RPBE//r2SCAN+rVV10 gives the etch step (*Si)SiF3 + HF(g) + H2O(g) → *SiH + H2O(g) + SiF4(g) (HF breaking the last Si-Si back bond, with H2O as the proton's relay; once the site has reacted with 2 HF) on Si(100)-(2×1), with one H on each dimer atom (1.18 nm² cell) (remark: not checked against measurements) a co-adsorption energy of both molecules before reaction (negative if bound) of -0.16 eV, a reaction energy (from the separated reactants to the separated products) of -1.81 eV, a reaction energy (from the separated reactants to the adsorbed products, before desorption) of -1.56 eV and a desorption energy of both gaseous products of -0.25 eV.
ωB97X-D3(BJ) predicts that gaseous VCl3(NCO)⁺ (singlet, cation of: trichloro(isocyanato)vanadium) has a Hirshfeld charge on the V atom of 0.53 e, a Hirshfeld charge on each Cl atom of 0.11 e and a Hirshfeld charge on the isocyanato ligand of 0.14 e.